DFT results

When a Zn dopant on a B site in cubic BN (F4̄3m, no. 216) (N_defect = 1e20 cm^-3, charge state -1, free-carrier scattering omitted) is calculated with r2SCAN + T-matrix and Boltzmann transport (remark: this method missed its lab check on dopants that give free carriers; the defect's scattering is probably a little low), the κL (300 K, defect IFC perturbation only) is 497 W/mK.
When the point defect Y_Ga in GaAs (gallium arsenide) (uncharged) is calculated with HSE06 (partly with r2SCAN force constants) + T-matrix and Boltzmann transport (remark: the same calculation in r2SCAN missed its lab check; from a small supercell, whose images affect the defect strongly), the κ_lat(300 K) at a defect concentration of 1×10¹⁷ cm⁻³ is 46.0 W/mK, the lattice thermal conductivity at 300 K for a defect concentration of 1 × 10¹⁸ cm⁻³ is 44.5 W/mK, the κL at 300 K with 1 × 10¹⁹ defects/cm³ is 37.5 W/mK, the lattice thermal conductivity (LTC) with 1 × 10^20 defects/cm^3 at T = 300 K is 22.9 W/mK and the lattice thermal conductivity κL (300 K, 1e21 defects/cm³) is 9.61 W/mK.
We ran PBEsol (partly with r2SCAN force constants) + T-matrix and Boltzmann transport on the point defect Mo_i in cubic diamond (carbon) (uncharged) (remark: the same calculation in r2SCAN missed its lab check; from a small supercell, whose images affect the defect strongly) and found that its κ_lat(300 K) at a defect concentration of 1×10¹⁷ cm⁻³ is 2280 W/mK, its lattice thermal conductivity at 300 K for a defect concentration of 1 × 10¹⁸ cm⁻³ is 2060 W/mK, its κL at 300 K with 1 × 10¹⁹ defects/cm³ is 1290 W/mK and its lattice thermal conductivity (LTC) with 1 × 10^20 defects/cm^3 at T = 300 K is 406 W/mK.
When Y on C's site in 3C-SiC (F-43m) (charge +3, Y relaxed off the site, no free-carrier scattering) is calculated with HSE06 (partly with r2SCAN force constants) + T-matrix and Boltzmann transport (remark: the same calculation in r2SCAN missed its lab check on dopants that give free carriers; the defect's scattering is probably a little low; may not be converged in the phonon mesh; from a small supercell, whose images affect the defect strongly), the κ_lat(300 K) at a defect concentration of 1×10¹⁷ cm⁻³ is 537 W/mK, the lattice thermal conductivity at 300 K for a defect concentration of 1 × 10¹⁸ cm⁻³ is 505 W/mK, the κL at 300 K with 1 × 10¹⁹ defects/cm³ is 354 W/mK and the lattice thermal conductivity (LTC) with 1 × 10^20 defects/cm^3 at T = 300 K is 136 W/mK.
When the point defect C_In in InP (indium phosphide) (q = 0, 1 unpaired e⁻, off-site C, n_def = 1 × 10²⁰ cm⁻³) is calculated with r2SCAN + T-matrix and Boltzmann transport (remark: this method missed its lab check; leaves out scattering by the defect's spin or reorientation), the κ_lat at 300 K with the defects modeled as pure mass disorder is 33.5 W/mK and the κL (300 K, defect IFC perturbation only) is 22.0 W/mK.
We ran HSE06 (partly with r2SCAN force constants) + T-matrix and Boltzmann transport on the point defect O_P in GaP (gallium phosphide) (1E20 defects/cc, defect charge +1, free-carrier scattering off) (remark: the same calculation in r2SCAN missed its lab check on dopants that give free carriers) and found that its κ_lat at 300 K with the defects modeled as pure mass disorder is 109 W/mK.
When As on N's site in wurtzite GaN (P63mc) (neutral, 1e20 defects/cm³, averaged over directions) is calculated with HSE06 (partly with r2SCAN force constants) + T-matrix and Boltzmann transport (remark: the same calculation in r2SCAN missed its lab check), the κ_lat at 300 K with the defects modeled as pure mass disorder is 172 W/mK and the κL (300 K, defect IFC perturbation only) is 157 W/mK.
We ran PBEsol (partly with r2SCAN force constants) + T-matrix and Boltzmann transport on a vacancy on Ga's site in beta-Ga2O3 (C2/m) (tetrahedral Ga site, charge -3, no free-carrier scattering, 1e20 defects/cm³, axes b < c < a) (remark: the same calculation in r2SCAN missed its lab check on dopants that give free carriers; the defect's scattering is probably a little low; the change in the bonds probably reaches beyond the atoms calculated; a lower structure may have been missed; this charge state may not be the stable one) and found that its lattice thermal conductivity κ_lat in the [100] direction at 300 K is 9.75 W/mK, its κph (∥ b, T = 300 K) is 14.9 W/mK and its lattice thermal conductivity perpendicular to the ab plane at 300 K is 12.3 W/mK.
We ran r2SCAN + T-matrix and Boltzmann transport on Nb on In's site in ZnInGaO4 (R3m) (ordered model, charge +2, no free-carrier scattering, 1e20 defects/cm³, averaged over directions) (remark: this method missed its lab check on dopants that give free carriers; the change in the bonds probably reaches beyond the atoms calculated; the real, disordered material conducts heat much less well) and found that its κ_lat at 300 K with the defects modeled as pure mass disorder is 24.5 W/mK.
We ran PBEsol (partly with r2SCAN force constants) + T-matrix and Boltzmann transport on the point defect In_Al in α-alumina (q = -2, In relaxed off-site, no electron–phonon scattering, defect density 1e20 cm⁻³, isotropic average) (remark: the same calculation in r2SCAN missed its lab check on dopants that give free carriers; may not be converged in the phonon mesh) and found that its κ_lat at 300 K with the defects modeled as pure mass disorder is 28.3 W/mK.
We ran HSE06 (partly with r2SCAN force constants) + T-matrix and Boltzmann transport on Mg on Be's site in wurtzite BeO (P63mc) (neutral, averaged over directions) (remark: the same calculation in r2SCAN missed its lab check) and found that its κ_lat(300 K) at a defect concentration of 1×10¹⁷ cm⁻³ is 382 W/mK, its lattice thermal conductivity at 300 K for a defect concentration of 1 × 10¹⁸ cm⁻³ is 378 W/mK, its κL at 300 K with 1 × 10¹⁹ defects/cm³ is 345 W/mK, its lattice thermal conductivity (LTC) with 1 × 10^20 defects/cm^3 at T = 300 K is 211 W/mK and its lattice thermal conductivity κL (300 K, 1e21 defects/cm³) is 75.0 W/mK.
We ran r2SCAN + T-matrix and Boltzmann transport on the point defect Be_Si in Si (silicon) (1E20 defects/cc, defect charge -2, free-carrier scattering off) (remark: this method missed its lab check on dopants that give free carriers) and found that its κ_lat at 300 K with the defects modeled as pure mass disorder is 142 W/mK and its κL (300 K, defect IFC perturbation only) is 134 W/mK.